{"compound": "single Cu adatom on the Ru(0001) surface whose outermost layer is one-quarter Ag", "method": "DFT-PBEsol", "remark": "the added element's arrangement is assumed", "shortest interatomic distance to Ru at the top of the lowest hopping barrier [Å]": 2.34, "vertical distance above the clean surface's outermost atom at the saddle of the minimum-barrier hop [Å]": 1.73, "Bader charge at the saddle point for the most favorable hop [e]": 0.10, "adatom spin moment magnitude (Hirshfeld) at the lowest-barrier hopping saddle point [μ_B]": 0.00}
{"compound": "Al-terminated Al₃Ti(110) with an adlayer of Ti atoms", "system": "supercell area of 1.4 nm²", "method": "RPBE//rev-vdW-DF2", "remark": "not checked against measurements; the surface itself rearranges; the program warned about an electronic state", "ΔEf per adsorbate at 17.1 nm^-2 vs. Ti(s), mean [eV]": 0.23, "ΔEf per adsorbate at 17.9 nm^-2 vs. Ti(s), mean [eV]": 0.22}
{"compound": "wurtzite GaN with B on 4.17% of the cation sites", "system": "(0001) film at 0% biaxial strain, one quasi-random Ga46B2N48 cell", "method": "r2SCAN+rVV10", "remark": "not checked against measurements", "ε⊥(0) relative to c at fixed strain": 9.67, "static dielectric constant parallel to c at constant strain, ε∥^S": 10.64}
{"compound": "hexafluorobutadiene adsorbed on bare NiAl(110)", "system": "not dissociated, surface concentration 1.08E14 cm-2", "method": "r2SCAN+rVV10", "remark": "at best metastable, as a reacted form is lower in r2SCAN+rVV10", "min. nonbonded d(F···Al), F in adsorbate, Al in surface [Å]": 3.29}
{"compound": "elemental silicon (Si)", "space_group": "Fd3̄m, #227", "system": "interstitial Mg at the Frank partial of interstitial type, Burgers vector 1/3⟨111⟩, line along ⟨110⟩, fault plane (111), core structure: 5/7 ring, with every atom fourfold, one defect per 15.4 Å of line", "method": "DFT (r2SCAN)", "remark": "not checked against measurements", "charge transition level ε(+2/0) at the dislocation core, relative to the bulk VBM [eV]": 0.33, "charge transition level ε(+2/+1) in the bulk, relative to the VBM [eV]": 0.58}
{"compound": "W at the Ir/SiO₂ coincidence phase boundary, (111) plane of Ir against the O-terminated (0001) plane of α-quartz SiO₂", "system": "1 solute per 0.83 nm², 13:4 surface unit cell match, twist angle 13.9°, SiO₂ strain -0.4% and -0.4%", "method": "DFT (r2SCAN)", "remark": "this method missed its lab check; an idealized interface, with no sites tried inside the SiO2; the partner has distorted; the fracture surfaces are metastable; the bare oxygen-rich face may have a lower form", "Rice-Wang ΔW_sep per solute, solute retained on the cleaved Ir surface (< 0 embrittling) [eV]": 0.92, "ΔW_sep per unit area, solute staying with the Ir slab on separation [J/m^2]": 0.18}
{"compound": "polar Pca2_1 Hf₀.₅Zr₀.₅O₂(001) slab between the Ti faces of two TiC(111) electrodes shorted together", "system": "d = 8 cation planes, ordered cation sublattice, B1-phase TiC strained to be commensurate with the film, one domain, abrupt junctions, P referred to the cubic fluorite parent phase", "method": "r2SCAN+rVV10", "remark": "the same calculation in HSE06 missed its lab check; the film became distorted at an interface", "electron Schottky barrier height with polarization pointing away from the interface [eV]": 0.74, "EC − EF at the interface that the polarisation points towards [eV]": 0.47, "hole injection barrier at the electrode from which the polarization points away [eV]": 3.84, "hole SBH at the interface on the head side of the polarization vector [eV]": 4.11}
{"compound": "gaseous InCl(NH3)", "system": "name: amminechloroindium", "method": "ωB97M-V//ωB97X-D3(BJ)", "spin multiplicity of the ground state": 1}
{"compound": "pristine TiN(100)", "system": "MoF6 adsorbed on a full inhibitor layer of acetylacetone (enol) (bound by Hacac → C5H7O2* + ½ H2; 3.4 per nm²), less one molecule per cell,, surface cell area 1.78 nm²", "method": "transition-state theory on rev-vdW-DF2//r2SCAN+rVV10", "remark": "not checked against measurements; with estimated vibrations", "Arrhenius parameter Ea of molecular desorption at 400 °C [eV]": 3.14, "log10 of the first-order rate constant for molecular desorption in s⁻¹ at 250 °C": -12.5, "log10 of the first-order rate constant for molecular desorption in s⁻¹ at 400 °C": -5.8, "log10 of the first-order rate constant for molecular desorption in s⁻¹ at 550 °C": -1.5}
{"compound": "gas-phase dissociation GeH2Et2 → GeHEt2 + H", "method": "CCSD(T)//ωB97X-D3(BJ)", "remark": "not checked against measurements", "bond strength (BDE, 0 K) [eV]": 3.64}
{"compound": "Si–As pair (neutral atoms, isolated)", "system": "energies in the center-of-mass system, collision at zero impact parameter, lowest state found", "method": "scalar-relativistic LDA", "remark": "not checked against measurements", "minimum approach distance at an energy of 1 eV [Å]": 1.587, "minimum approach distance at an energy of 3 eV [Å]": 1.532, "minimum approach distance at an energy of 10 eV [Å]": 1.401, "minimum approach distance at an energy of 30 eV [Å]": 1.201, "minimum approach distance at an energy of 100 eV [Å]": 0.925, "minimum approach distance at an energy of 300 eV [Å]": 0.700}
{"compound": "dissociation of adsorbed SiClI into adsorbed SiCl and an adsorbed I atom on Si-terminated IrSi(011) (axes b < a < c)", "method": "r2SCAN+rVV10//rev-vdW-DF2", "remark": "the same calculation in rev-vdW-DF2 missed its lab check; no saddle, as the path falls straight to the products", "energy barrier of the proposed pathway from the adsorbed reactant [eV]": 0.31}
{"compound": "one Ag atom on free-standing pristine monolayer h-BN, at 4% biaxial tension", "method": "rev-vdW-DF2 on r2SCAN+rVV10 geometries", "remark": "the same calculation in r2SCAN+rVV10 missed its lab check", "Eb at the lowest-energy site, relative to the free atom (positive = bound) [eV]": 0.20, "transition-state energy for penetration relative to the free atom [eV]": 7.49}
{"compound": "extra O atom at an interstitial site near the amorphous HfO₂/amorphous InGaZn₄O₇ interface", "system": "distance to interface 1 = 1.2 Å, in a-HfO₂, CN(O) = 2 at q = +2, CN(Hf) = 2 and CN(Zn) = 1 at q = -2", "method": "DFT (r2SCAN)", "remark": "one site in one model; shallow levels aren't counted; includes a wider rearrangement of the stack; the defect moves or rebonds away from this site; its depth differs with its charge", "energetically favored charge state with the Fermi level at the top of the valence band of amorphous InGaZn₄O₇ [e]": 2, "q(EF = E_CBM), a-InGaZn₄O₇ [e]": -2}
{"compound": "aqueous [BOF3]²⁻", "system": "tetrahedral, singlet", "method": "ωB97M-V/SMD//B3LYP-D4 with no outer waters", "q_IAO(B) [e]": 0.95, "average IAO charge per F ligand [e]": -0.59, "IAO charge q(O) of the oxo group [e]": -1.17}
{"compound": "amorphous InGaZnO4 of low density (4.75 g/cm³)", "system": "Zn atom (bonded to 4 O; 3.14 Å from the defect) at an O vacancy (charge +2; the missing O was bonded to 1 In, 1 Ga and 2 Zn; nearest metals Zn at 2.0 Å, Ga at 2.1 Å, Zn at 2.1 Å, In at 2.9 Å and Zn at 3.1 Å)", "method": "HSE06 on r2SCAN geometries", "remark": "such values missed their lab check; a learned potential made the glass", "zinc-67 quadrupolar coupling C_Q [MHz]": 31.8}
{"compound": "In(NH₂) + Cl⁺ + 2e⁻ channel in the electron ionization of gas-phase InCl(NH₂)", "method": "PBE0-D3(BJ)//ωB97X-D3(BJ)", "remark": "not checked against measurements", "thermodynamic energy threshold E_thr at 0 K [eV]": 15.32}
{"compound": "aqueous species Co(C₃H₆NO₂)(H₂O)₄⁺", "system": "octahedral, quartet, ligand bound by 1 amine N and 1 carboxyl O; ligand, in any protonation state: β-alaninate", "method": "ωB97M-V/SMD//B3LYP-D4 with no outer waters", "q_IAO(Co) [e]": 1.40, "intrinsic atomic orbital charge on the β-alaninate ligand [e]": -0.73, "average IAO charge per water ligand [e]": 0.08, "max q_IAO(H) [e]": 0.433, "spin population on Co": 2.78}
{"compound": "amorphous Si₃N₄ slab bearing 4.3 NH₂ and 4.3 NH per square nanometer of surface", "system": "etch step (*N)2SiF2 + HF(g) + NH3(g) → (*N)SiF3 + *NH + NH3(g) (HF breaking the Si-N back bond, with NH3 as the proton's relay; once the site has reacted with 1 HF), fourfold-coordinated Si, initially 1.59/1.61 Å from its F neighbors and 1.73/1.75 Å from its N neighbors, 1.75 Å bond dissociates, 1.16 nm² simulation cell", "method": "r2SCAN+rVV10", "remark": "its edge-sharing tetrahedra may be unusually reactive; one patch of a glass that a learned potential made; one site of one small amorphous model; the surface is metastable, as it has a lower form", "new Si-F bond length in the product [Å]": 1.61, "new N-H bond length in the product [Å]": 1.02}
{"compound": "monoclinic (P21/c) Hf0.5Zr0.5O2 with Co on 9.38% of the cation sites and compensating vacancies on 4.69% of the O sites", "system": "stress-free, one quasi-random Zr15Hf14Co3O61 cell", "method": "r2SCAN+rVV10", "remark": "not checked against measurements", "BH [GPa]": 192, "isotropic aggregate shear modulus, (GV + GR)/2 [GPa]": 86}
{"compound": "unsupported ultrathin film of rutile-phase SnO₂ (P42/mnm) consisting of 6 cation planes parallel to (100)", "system": "clean surface", "method": "r2SCAN+rVV10", "remark": "not checked against measurements; the k-mesh can miss a band edge", "mean IE of the two faces [eV]": 8.41, "electron affinity χ (two-surface average) [eV]": 6.33, "calculated energy band gap (counting any surface states) [eV]": 2.08}
{"compound": "Xe–Os pair (neutral atoms, isolated)", "system": "energies in the center-of-mass system, collision at zero impact parameter, lowest state found", "method": "scalar-relativistic r2SCAN", "remark": "not checked against measurements; lacks spin-orbit coupling, which matters here", "minimum approach distance at an energy of 1 eV [Å]": 2.385, "minimum approach distance at an energy of 3 eV [Å]": 2.118, "minimum approach distance at an energy of 10 eV [Å]": 1.830, "minimum approach distance at an energy of 30 eV [Å]": 1.568, "minimum approach distance at an energy of 100 eV [Å]": 1.280}
{"compound": "HfZrO4", "space_group": "Pc", "system": "interstitial N, polar orthorhombic phase, Hf and Zr in alternate (001) planes, charge 0, at a 3-fold site of O, C1 symmetry", "method": "PBEsol at r2SCAN's lattice", "N-O bond distance at the defect site [Å]": 1.345}
{"compound": "Ru_1 on clean GaN(101̄0)", "system": "no chemical reaction with the support", "method": "HSE06+D3(BJ)//r2SCAN+rVV10", "remark": "the same calculation in r2SCAN+rVV10 missed its lab check", "energy released on adsorbing a free atom from vacuum (positive if exothermic) [eV]": 2.76}
{"compound": "aqueous-phase scission of the vanadium–oxygen bond in VO(OH)₂-OVO(OH)₂ (a molecular model for V₂O₅) by H₂O₂ (whose oxygen–oxygen bond stays intact)", "system": "3 additional explicit H₂O, etchant at 1 mol L⁻¹, path starting with binding of the new group at the metal center", "method": "r2SCAN-D4/SMD//B3LYP-D4", "remark": "this method missed its lab check; includes the metal's uptake of water; the metal may hold too few waters; forms with a further bridge, which can be much lower, were left out", "ΔG(TS4) vs. separated reactants (H transfer, 25 °C) [kJ/mol]": -3.3, "Gibbs energy of the fourth intermediate relative to the separated reactants (with the bond whole and a new group other than water on the metal, 25 °C) [kJ/mol]": -0.1, "Gibbs energy at 25 °C of the fifth transition state, in which the vanadium–oxygen bond breaks, measured from the separate reactants [kJ/mol]": 26.3, "ΔG of the product complex vs. separated reactants (25 °C) [kJ/mol]": 1.5}
{"compound": "a-In–Ga–Zn–O with cation ratio In:Ga:Zn = 1:3:6", "system": "Ga atom (neighbours O at 1.78, 1.81, 1.87 and 1.92 Å; nearest metal Zn at 2.84 Å), quenched, defect-free, sample ID 2", "method": "LAK ΔSCF on r2SCAN geometries", "remark": "not checked against measurements; a learned potential made the glass", "Ga 2p binding energy relative to the average for gallium in the defect-free film [eV]": 0.38}
{"compound": "Cu(100) with one top-layer Cu atom replaced by Ni", "method": "BEEF-vdW on rescaled rev-vdW-DF2 geometries", "remark": "the same calculation in rev-vdW-DF2 missed its lab check on pure metals; run without spin, though it may be magnetic", "substitution energy relative to bulk Cu and ferromagnetic bulk Ni [eV]": 0.35, "E_segr from a like site at 5.4 Å depth to this site (negative if exothermic) [eV]": 0.37}
{"compound": "(Mg, Ta) co-doped anatase TiO₂ (2 Mg_Ti + 4 Ta_Ti in 12 f.u.)", "system": "lowest-energy configuration found, relaxed to zero stress, space group P1̄", "method": "r2SCAN+rVV10", "remark": "not checked against measurements", "largest O displacement magnitude u_max from ideal positions [Å]": 0.12}
{"compound": "2-atom tin nucleus on the surface of monolayer MoS₂", "system": "lowest total energy among the structures sampled, no cluster-surface reaction", "method": "r2SCAN+rVV10", "remark": "this method missed its lab check", "Eb/n relative to isolated adatoms (positive = attractive) [eV]": 0.77, "E_(N−1) + E1 − EN (adsorbed clusters and isolated adatom) [eV]": 1.55, "average binding energy per atom of the supported cluster, free-atom reference (positive = bound) [eV]": 1.96}
{"compound": "Co(CH₂CHCH₂)(CO)₃* fragmentation step giving Co(CO)₃* + CH₂CHCH₂* on a CoSi(100) slab with an Co/Si mixed termination", "method": "r2SCAN+rVV10//rev-vdW-DF2", "remark": "the same calculation in rev-vdW-DF2 missed its lab check; the energy of spin polarization is rev-vdW-DF2's; the slab's lower magnetic state isn't used", "energy barrier for the surface reaction from the adsorbed initial state [eV]": 1.34}
{"compound": "surface reaction BHN(C(CH₃)(NCH₃))(CH₃)(ads) → Me-amd(ads) + BH(ads) on Rh(111)", "system": "Me-amd: N,N'-dimethylacetamidinate", "method": "harmonic transition-state theory on RPBE//rev-vdW-DF2", "remark": "only an estimate, as no saddle converged", "log10(k1/s⁻¹), forward step, T = 200 °C": 8.6, "log10(k1/s⁻¹), forward step, T = 300 °C": 9.6, "log10(k1/s⁻¹), forward step, T = 400 °C": 10.3, "log₁₀(k_−1/s⁻¹), reverse step, per site with θ = 1 for each reacting adsorbate, T = 300 °C": 7.6}
{"compound": "clean monoclinic HfO₂(1̄11) surface", "system": "N atom (in C6H18HfN3; bonded to 2 C and Hf) of the adsorbed product of the step Hf(NMe2)4 → Hf(NMe2)3* + NMe2*, surface coverage 0.76 nm⁻²", "method": "HSE06 ΔSCF on r2SCAN+rVV10 geometries", "remark": "its lab check passed, but had no case like this; the product may have lower forms", "N 1s binding energy (referenced to the vacuum level of the adsorbate-free surface, calibrated to one measured line) [eV]": 402.99}